Simulation summary

| crystal | space group | case | functional | remark | result |
|---|---|---|---|---|---|
| Nb(CH3)3Cl2 + NH2 → Nb(CH2)(CH3)2Cl2 + NH3 (abstraction, gas phase) | - | - | transition-state theory with Eckart tunneling on PW6B95-D3(BJ)//ωB97X-D3(BJ) | not checked against measurements | decadic logarithm of the reaction rate constant in cm³ per molecule per second at 100 °C in the high-pressure limit -14.4; decadic logarithm of the reaction rate constant in cm³ per molecule per second at 200 °C in the high-pressure limit -14.1; decadic logarithm of the reaction rate constant in cm³ per molecule per second at 300 °C in the high-pressure limit -13.8; decadic logarithm of the reaction rate constant in cm³ per molecule per second at 400 °C in the high-pressure limit -13.5 |
| aqueous cleavage of the Si-O bond of SiF-O at a corner of the prism Si6O9, on the edge between its two triangles, whose other corners bear H (a cluster model of SiO2) by acid hydrolysis with H3O⁺ | - | microsolvated by 3 extra waters, 1 mol/L etchant, associative route | LC-ωPBE-D3(BJ)/SMD//B3LYP-D4 | this method missed its lab check; in ωB97M-V/SMD it lies below a neighboring minimum, so is no barrier from that side; probably too high, as the hydronium must stay beside the bond | free energy of the H-transfer transition state TS3 relative to the isolated reactants at 25 °C 89.4 kJ mol⁻¹ |
| α-cristobalite SiO2(101) surface with 4.9 single silanol groups per nm² | - | band of the torsion of OH bonded to Si (one mode per cell) at the reacting site after the step O-H* + Hf(OEt)4 → O-Hf(OEt)3* + EtOH, supercell cross-section 1.6 nm² | rev-vdW-DF2 | such values missed their lab check in r2SCAN+rVV10; the product may have lower forms | harmonic frequency 857 1/cm |
| the reaction Ru(C2H5)Cp(CO)2* → Ru(CH3CH)Cp(CO)2* + H* on Ru(10-15) precovered with 1.8 (Cp) per nm² | - | 1.69 nm² cell | harmonic transition-state theory on optB88-vdW//rev-vdW-DF2 | the same calculation in rev-vdW-DF2 missed its lab check on clean surfaces' barriers; the barrier may be far too high, as the path may not begin at the reactant's lowest pose; may be too fast, as any rise to the separated fragments isn't counted | log10 of the forward rate constant in s⁻¹ at 200 °C 8.1; log10 of the forward rate constant in s⁻¹ at 300 °C 8.9; log10 of the forward rate constant in s⁻¹ at 400 °C 9.4; log10(s_r) at 300 °C, with s_r the reactive sticking coefficient without blocking by the layer 0.0 |
| MoCl5 on a fluorinated bixbyite In2O3(111) slab with 3.4 F in bridging sites per nm² | - | coverage 0.56 per nm², reacted: split into MoOCl4 (with O from the surface, on F and In) and Cl (on In), 1 Mo-Cl bond opened | ωB97M-V//r²SCAN+rVV10 | not checked against measurements; other products may be lower | adsorption energy with surface reaction, referenced to the gas-phase molecule (exothermic negative) -4.21 eV |
| clean Mo(110) + 14.3 N/nm² | - | recoil ejection of N from the surface, 0.84 nm² slab at 0 K, outermost N launched along the outward normal, 2 bonds to substrate Mo | r²SCAN molecular dynamics | this method missed its lab check on differences between elements' cohesive energies; a weaker kick sends it skimming sideways, and might free it in the end; from the kinematics of one elastic head-on hit from behind, so not a sputtering threshold | min. He ion impact energy for threshold recoil 11.5 eV; min. Ne ion impact energy for threshold recoil 8.20 eV; min. Ar ion impact energy for threshold recoil 10.3 eV; min. Kr ion impact energy for threshold recoil 16.2 eV; min. Xe ion impact energy for threshold recoil 22.8 eV; minimum incident electron energy to transfer the threshold recoil energy 48.4 keV |
| 4H-SiC | P63mc, No. 186 | Pd dopant on a Si site, 4H polytype, charge -2, spin 1, on the hexagonal site of Si, about C3v symmetry, nucleus: C with 3 Si at 1.81 to 1.83 Å and 1 Pd at 2.09 Å, 2.09 Å from the atom with the most spin, mean of 3 alike | r²SCAN on HSE06 geometries | the ground state is unsure; in a test radical the isotropic part was over 25% off the all-electron value | carbon-13 contact hyperfine coupling 23.2 MHz; ¹³C anisotropic hyperfine parameter b (A∥ = a + 2b) 10.7 MHz |
| AlN | - | Be dopant on an Al site paired with a Be dopant on an Al site, charge -1, spin 1/2, about Cs symmetry, nucleus: N with 1 Be at 1.73 Å and 3 Al at 1.88 to 1.90 Å, 3.29 Å from the atom with the most spin, mean of 2 alike | HSE | - | integrated p spin density inside the atomic PAW sphere 0.013 electrons |
| amorphous In-Zn mixed oxide with a molar In-to-Zn ratio of 1:2 | - | O atom (neighbours Zn at 2.00 Å (which has 3 O), Zn at 2.02 Å (4 O), In at 2.11 Å (4 O), In at 2.31 Å (6 O); 2.66 Å from the defect) at an O vacancy (charge 0; the missing O was bonded to 2 In and 2 Zn; nearest metals In at 1.8 Å, Zn at 1.8 Å, Zn at 2.5 Å, In at 2.7 Å and Zn at 3.1 Å) | HSE06 ΔSCF on r²SCAN geometries | not checked against measurements; a learned potential made the glass | O 1s core-level shift (CLS) from the mean O binding energy in the pristine film 0.44 eV |
| Zr interstitial in a-W36Si14N50 | - | atom relaxed after insertion at the largest voids, unweighted mean over sites | r²SCAN | this method missed its lab check; a learned potential made the glass; some hops don't start from their lowest state; other atoms move most in some hops; single hops understate the barrier to diffusion | min E_m (single hop) 1.31 eV; E_sol at the TS of the minimum-barrier hop (vs. bulk Zr) -1.15 eV |
| O-vacancy–2H complex near the interface of an amorphous HfO2 overlayer on monolayer WS2 | - | depth in a-HfO2 = 1.1 Å, relative to interface 1 | HSE06+D3(BJ) | one site in one model; one charge is only metastable; the passivant doesn't stay bonded at the defect; the defect moves or rebonds away from this site; this method missed its lab check | +4/+3 transition energy above the valence-band top of single-layer WS2 3.12 eV |
| amorphous In-Ga oxide (In:Ga = 2:1) | - | O atom (bonded to 4 In; 3.67 Å from the defect) at interstitial H (charge -1; as a hydroxyl; nearest metals Ga at 2.5 Å, In at 2.5 Å, In at 2.9 Å, In at 2.9 Å and Ga at 2.9 Å) | HSE06 on r²SCAN geometries | such values missed their lab check; a learned potential made the glass; metals trap two of the electrons, and in HSE06 such forms are almost never as stable as charge +1; includes a lasting rearrangement of the glass | ¹⁷O quadrupole coupling C_Q (eQV_zz/h) 2.38 MHz |
| short-circuited capacitor of monoclinic P21/c HfO2 (001) between O-terminated RuO2(100) electrodes | - | 8 cation planes thick, clamped to the polar phase's lattice, twofold axis a along the polar phase's long axis, rutile RuO2 strained to fit the film, single domain | RPBE on r²SCAN+rVV10 geometries | the same calculation in HSE06 missed its lab check; an electrode reconstructed; an interface reacted | conduction band offset from the electrode Fermi level, mean of both interfaces 2.78 eV; average p-type Schottky barrier height of the two interfaces 1.45 eV |
| monoclinic HfO2 | P21/c, No. 14 | Br dopant on an O site, charge 0, spin 1/2, on the O site with 3 Hf at a mean 2.08 Å, about C1 symmetry, nucleus: Br with 3 Hf at 2.49 to 2.68 Å and 4 O at 2.60 to 2.84 Å, part of the defect, 2.49 Å from the atom with the most spin | DD-PBE0 on HSE06 geometries | - | quadrupole coupling constant C_Q of ⁷⁹Br -85.5 MHz; spin density integrated over the atom's Voronoi cell 0.014 electrons |
| the reactant complex of the gas-phase protolysis MoO(CH3O)Cl3 + CH3OH → MoO(CH3O)2Cl2 + HCl | - | singlet | ωB97X-D3(BJ) | - | S − ΣS(free reactants) at 298 K, 1 bar -162.5 J/(mol K); Σq_Hirshfeld (atoms of reactant 1) -0.11 e |
| gas-phase dissociation Fe(CO)3(thf)⁺ → Fe(CO)2(thf)⁺ + CO | - | thf: tetrahydrofuran | ωB97M-V//ωB97X-D3(BJ) | not checked against measurements; far from the other functionals; a ground state's spin is unsure | energy change on dissociation at 0 K 0.92 eV |
| single F adatom on bare rutile TiO2(110) | - | - | transition-state theory on r²SCAN+rVV10 | this method missed its lab check on barriers; it may desorb before it hops; the search for paths was incomplete; a saddle lies slightly off the traced path; may depend on the cell and k-mesh; depends on the slab's thickness | single-path hopping rate in the second most favorable direction at 25 °C 6.7e-40 s⁻¹; single-path hopping rate in the second most favorable direction at 100 °C 1.8e-29 s⁻¹; single-path hopping rate in the second most favorable direction at 250 °C 1.4e-17 s⁻¹; single-path hopping rate in the second most favorable direction at 400 °C 5.7e-11 s⁻¹ |
| lone Zn adatom at a square-microfaceted A step on Pd(111) | - | - | transition-state theory on PBEsol | the same calculation in r2SCAN+rVV10 missed its lab check on barriers | terrace site-to-site jump frequency per path at 25 °C 1.5e+10 s⁻¹; terrace site-to-site jump frequency per path at 100 °C 4.1e+10 s⁻¹ |
| H-terminated Ge(111) with one H per top-layer Ge atom | - | etch step (*Ge)GeH2(OH) + H(g) → *Ge• + GeH3(OH)(g) (H• breaking the last Ge-Ge back bond), 1.25 nm^2 surface supercell | r²SCAN+rVV10 | this method missed its lab check on barriers; no saddle was found; semilocal DFT tends to lower or remove radicals' barriers | E_a from the initial state of the path 0.00 eV; overall barrier height with desorption, max(E_j − E_i) for state j after state i 0.26 eV |
| GaP | - | Ta dopant on a Ga site, q = +2 | r²SCAN | such values missed their lab check, which had only other elements; one k-point can split like atoms by about 0.3 eV | P 2p core-electron binding energy shift ΔCEBE referenced to defect-free bulk (initial-state model, mean of 4 atoms at a distance of 2.4 Å from the defect centre) 0.68 eV; Ga 2p core-electron binding energy shift ΔCEBE referenced to defect-free bulk (initial-state model, mean of 12 atoms at a distance of 3.9 Å from the defect centre) 0.70 eV |
| chlorine-passivated Si0.5Ge0.5(100)-2×1 surface with a single Cl bonded to every dimer atom | - | etch step (*Si)GeCl3 + *Si-Cl → *Si-*Si + GeCl4(g), where the two that stay were already bonded before the step (GeCl4 leaving, with a neighbour's Cl; once the site has reacted with 2 HCl), reacting Ge initially has nearest neighbors Cl at 2.15, 2.16 and 2.16 Å and Si at 2.45 Å and loses its bond to the one at 2.45 Å, 1.22 nm² cell | r²SCAN+rVV10 | this method missed its lab check on barriers; a higher saddle may lie on the way; includes the strain of a crowded layer; may include the relief of strain in an etched pit; one random arrangement of the alloy; the saddle covers only part of the step | ΔE‡_rev (adsorbed products → TS) 0.19 eV |
| splitting of surface-bound SiH2I2 into surface-bound SiH2I and one iodine adatom on the Si termination of C54-TiSi2(111) precovered with CH3 at an areal density of 10.3 nm⁻² | - | cell cross-section 1.36 nm^2 | RPBE//rev-vdW-DF2 | the surface itself rearranges; the layer rearranges into a lower form than its reference; the layer has a lower arrangement that the search missed; counts from the reactant's rearranged layer; may include a further rebuilding of the surface; the barrier may be too low, as DFT didn't follow the whole path; the reactant is unbound in this method, so this means little | E_TS − E_IS, with the adsorbed reactant as initial state 1.93 eV |
| H2 on Al3Ta(110) with Al termination and an Ta precoverage of 15.8 per nm² | - | cell cross-section 1.4 nm^2 | r²SCAN+rVV10//rev-vdW-DF2 | the same calculation in rev-vdW-DF2 missed its lab check on clean surfaces; an adsorbed state may be short-lived; it may split as it lands; it binds differently on the clean surface | ΔE_ads relative to the clean surface (positive = weaker adsorption) -0.42 eV |
| the aqueous cleavage of the Si-N bond of Si(NH2)3-N(SiH3)2 (a cluster model of silicon nitride) by HF2⁻ with NH4⁺ | - | 3 further explicit waters, etchant at 1 mol/L, its parts already together, associative path | PBE0-D3(BJ)/SMD//B3LYP-D4 | this method missed its lab check; the change with temperature is unreliable; probably overstates the barrier, as another protonated group would leave first; a lower path may exist; ωB97M-V's Si-N barriers are far below those from measured etch rates | log10 of the Eyring rate constant per bond (s⁻¹) at 80 °C and 1 M preassociated etchant -1.6 |